Crystal & Symmetry & Theory & Field gradient Vzz (Zn) [×10²¹ V/m²] & Field gradient's asymmetry (Zn) & Quadrupole coupling size (Zn) [MHz] & Highest NQR line (Zn) [MHz] \\
\hline
Sr4AgZn2 & I4/mmm & r²SCAN & -1.17 & 0.34 & 3.45 & 1.01 \\